Simulation summary

gas-phase dissociative electron attachment e⁻ + SiMe2Et → SiMeEt + CH3⁻ | r2SCAN-D4//ωB97X-D3(BJ) (remark: not checked against measurements) | thermochemical threshold energy at 0 K 2.92 eV